Simulation summary

r²SCAN gives a Zn atom (bonded to 5 O; 3.35 Å from the defect) at an O vacancy holding one H (charge -1; as H on metal; the missing O was bonded to 3 Zn; nearest metals Zn at 1.7 Å, Zn at 1.7 Å, Zn at 2.8 Å, Zn at 3.1 Å and In at 3.1 Å) in non-crystalline In-Zn oxide of metal composition In:Zn = 1:2 (remark: such values missed their lab check; a learned potential made the glass; it may ionize in a larger cell; metals trap two of the electrons, and in HSE06 such forms are almost never as stable as charge +1; includes a lasting rearrangement of the glass) a ⁶⁷Zn quadrupolar coupling constant C_Q of 14.3 MHz and an asymmetry ηQ of the quadrupole coupling tensor of 0.72.